DFT-r2SCAN run on BiOI (bismuth oxyiodide), free-standing 2D crystal, biaxially strained in plane by +2.25% finished: VBM depth below vacuum = 6.76 eV
DFT-PBEsol run on Mn1 Rb1 Te2 (space group I-4m2, #119) finished: DOS within ~0.2 eV of EF = 0.413 states/eV per atom, average band velocity magnitude at EF = 3.917 10⁵ m/s, spin polarization near the Fermi level = 99.96 %, maximum local spin moment = 3.754 μ_B, magnetocrystalline anisotropy energy (positive for an easy axis) = 0.196 meV per atom, Ku = 0.951 MJ/m³
PBEsol+DMFT run on Sc3CoIn2 (space group P4/mmm), at 15 GPa finished: largest long-lived d-shell local moment in the paramagnetic state = 0.282 μ_B, maximum instantaneous local moment of a d shell = 1.432 μ_B, quasiparticle mass renormalization = 1.181
DFT (LDA) run on Ba2 Cu1 F6 (space group I4/mmm, #139) finished: net magnetization = 0.00 μB per atom
DFT-r2SCAN run on YInPb2O7 (space group Imma), on the lattice of YInRu2O7 finished: calculated smallest direct gap = 1.377 eV
MACE-MPA-0 (machine-learned potential) run on F6 Mn1 Ni1 (space group R-3, #148) finished: bulk elastic modulus = 33 GPa
DFT-PBEsol run on Al4 S2 Se3 (space group C2/m, #12), at the lattice parameters of In4Se3S2 finished: DOS within ~0.2 eV of EF = 0.270 states/eV per atom
AM05 run on IrNi5 (space group P-62m), at 16 GPa finished: DOS within ~0.2 eV of EF = 1.597 states/eV per atom, spin polarization near the Fermi level = -46.07 %, maximum local spin moment = 0.664 μ_B